Cs2LiScCl6 (R-3m); diffusion Monte Carlo on cohesion (with LDA's fixed nodes, against r2SCAN); cohesive energy correction ΔE_coh from diffusion quantum Monte Carlo: 0.05 eV/atom
As4BeMgSi2 (I-4); diffusion Monte Carlo on cohesion (with LDA's fixed nodes, against r2SCAN); cohesive energy correction ΔE_coh from diffusion quantum Monte Carlo: -0.06 eV/atom
B10F12 (I4_1/a); diffusion Monte Carlo on cohesion (with LDA's fixed nodes, against r2SCAN+rVV10); cohesive energy correction ΔE_coh from diffusion quantum Monte Carlo: -0.12 eV/atom
Br6Na3Sc (P-31c); diffusion Monte Carlo on cohesion (with LDA's fixed nodes, against r2SCAN); cohesive energy correction ΔE_coh from diffusion quantum Monte Carlo: 0.05 eV/atom
Ba2SiSe3S (P21/m); diffusion Monte Carlo on cohesion (with LDA's fixed nodes, against r2SCAN+rVV10); cohesive energy correction ΔE_coh from diffusion quantum Monte Carlo: -0.19 eV/atom
sodium metasilicate (Cmc2_1); diffusion Monte Carlo on cohesion (with LDA's fixed nodes, against r2SCAN); cohesive energy correction ΔE_coh from diffusion quantum Monte Carlo: 0.04 eV/atom
Ba2ClP (R-3m); diffusion Monte Carlo on cohesion (with LDA's fixed nodes, against r2SCAN); cohesive energy correction ΔE_coh from diffusion quantum Monte Carlo: -0.12 eV/atom
tristrontium aluminate (R-3); diffusion Monte Carlo on cohesion (with LDA's fixed nodes, against r2SCAN); cohesive energy correction ΔE_coh from diffusion quantum Monte Carlo: -0.04 eV/atom
rock-salt calcium telluride (Fm-3m); diffusion Monte Carlo on cohesion (with LDA's fixed nodes, against r2SCAN+rVV10); cohesive energy correction ΔE_coh from diffusion quantum Monte Carlo: -0.22 eV/atom
zircon-type scandium phosphate (I4_1/amd); diffusion Monte Carlo on cohesion (with LDA's fixed nodes, against r2SCAN); cohesive energy correction ΔE_coh from diffusion quantum Monte Carlo: 0.02 eV/atom
ordered ZrSe1.5S1.5 (Pm); diffusion Monte Carlo on cohesion (with LDA's fixed nodes, against r2SCAN+rVV10); cohesive energy correction ΔE_coh from diffusion quantum Monte Carlo: -0.06 eV/atom
β-lithium beryllium silicate; diffusion Monte Carlo on cohesion (with LDA's fixed nodes, against r2SCAN); cohesive energy correction ΔE_coh from diffusion quantum Monte Carlo: -0.01 eV/atom
Ca5Al2Si3O14 (P1); diffusion Monte Carlo on cohesion (with LDA's fixed nodes, against r2SCAN); cohesive energy correction ΔE_coh from diffusion quantum Monte Carlo: -0.02 eV/atom
lithium metaborate (P2_1/c); diffusion Monte Carlo on cohesion (with LDA's fixed nodes, against r2SCAN); cohesive energy correction ΔE_coh from diffusion quantum Monte Carlo: -0.01 eV/atom
potassium pyrosulfate (C2/c); diffusion Monte Carlo on cohesion (with LDA's fixed nodes, against r2SCAN); cohesive energy correction ΔE_coh from diffusion quantum Monte Carlo: -0.09 eV/atom
AlSiTe3 (P-31m); diffusion Monte Carlo on cohesion (with LDA's fixed nodes, against r2SCAN+rVV10); cohesive energy correction ΔE_coh from diffusion quantum Monte Carlo: -0.09 eV/atom
Al17N3O21 (P1); diffusion Monte Carlo on cohesion (with LDA's fixed nodes, against r2SCAN); cohesive energy correction ΔE_coh from diffusion quantum Monte Carlo: -0.03 eV/atom
ordered MgTe0.75Se0.25 (P-4m2); diffusion Monte Carlo on cohesion (with LDA's fixed nodes, against r2SCAN+rVV10); cohesive energy correction ΔE_coh from diffusion quantum Monte Carlo: -0.11 eV/atom
phosphonium bromide (P4/nmm); diffusion Monte Carlo on cohesion (with LDA's fixed nodes, against r2SCAN+rVV10); cohesive energy correction ΔE_coh from diffusion quantum Monte Carlo: -0.02 eV/atom
Cs3Sb2Br9 (P-3m1); diffusion Monte Carlo on cohesion (with LDA's fixed nodes, against r2SCAN+rVV10); cohesive energy correction ΔE_coh from diffusion quantum Monte Carlo: -0.07 eV/atom
S6Sb3Y (P2_1/m); diffusion Monte Carlo on cohesion (with LDA's fixed nodes, against r2SCAN+rVV10); cohesive energy correction ΔE_coh from diffusion quantum Monte Carlo: -0.19 eV/atom
C3H6ON2 (I4_1/a); diffusion Monte Carlo on cohesion (with LDA's fixed nodes, against r2SCAN+rVV10); cohesive energy correction ΔE_coh from diffusion quantum Monte Carlo: 0.00 eV/atom
BaFS (Cmce); diffusion Monte Carlo on cohesion (with LDA's fixed nodes, against r2SCAN); cohesive energy correction ΔE_coh from diffusion quantum Monte Carlo: -0.06 eV/atom
lithium monophosphide (P2_1/c); diffusion Monte Carlo on cohesion (with LDA's fixed nodes, against r2SCAN); cohesive energy correction ΔE_coh from diffusion quantum Monte Carlo: -0.02 eV/atom
γ-P3N5 (Imm2); diffusion Monte Carlo on cohesion (with LDA's fixed nodes, against r2SCAN); cohesive energy correction ΔE_coh from diffusion quantum Monte Carlo: -0.03 eV/atom
silicon monoselenide (Cmc2_1); diffusion Monte Carlo on cohesion (with LDA's fixed nodes, against r2SCAN+rVV10); cohesive energy correction ΔE_coh from diffusion quantum Monte Carlo: -0.14 eV/atom
CaO12Si4Sr3 (C2); diffusion Monte Carlo on cohesion (with LDA's fixed nodes, against r2SCAN); cohesive energy correction ΔE_coh from diffusion quantum Monte Carlo: 0.03 eV/atom
lithium strontium orthosilicate (P3_121); diffusion Monte Carlo on cohesion (with LDA's fixed nodes, against r2SCAN); cohesive energy correction ΔE_coh from diffusion quantum Monte Carlo: 0.02 eV/atom
ordered Ba0.75Sr0.25O (Amm2); diffusion Monte Carlo on cohesion (with LDA's fixed nodes, against r2SCAN); cohesive energy correction ΔE_coh from diffusion quantum Monte Carlo: -0.17 eV/atom
lithium scandium tetrafluoride (Pbcn); diffusion Monte Carlo on cohesion (with LDA's fixed nodes, against r2SCAN); cohesive energy correction ΔE_coh from diffusion quantum Monte Carlo: 0.02 eV/atom
As2STe2 (R-3m); diffusion Monte Carlo on cohesion (with LDA's fixed nodes, against r2SCAN+rVV10); cohesive energy correction ΔE_coh from diffusion quantum Monte Carlo: -0.21 eV/atom
Ba3(BO3)P (P63/mmc); diffusion Monte Carlo on cohesion (with LDA's fixed nodes, against r2SCAN); cohesive energy correction ΔE_coh from diffusion quantum Monte Carlo: -0.13 eV/atom